crystal, system, functional, remark, Eel(S = 1) − Eel(S = 0) [eV]
gaseous MoBr5⁺, "singlet, cation of: molybdenum pentabromide", B2GP-PLYP-D3(BJ)//ωB97X-D3(BJ), a ground state's spin is unsure, 0.70
gaseous RuO2, name: ruthenium dioxide, r²SCAN-D4//ωB97X-D3(BJ), -, 0.05
gaseous Hf(EtCp)(NMe2), name: (dimethylamido)(ethylcyclopentadienyl)hafnium, B2GP-PLYP-D3(BJ)//ωB97X-D3(BJ), -, 0.16
gaseous PFBr⁻, "singlet, anion of: bromofluorophosphorus", ωB97M-V//ωB97X-D3(BJ), -, 0.38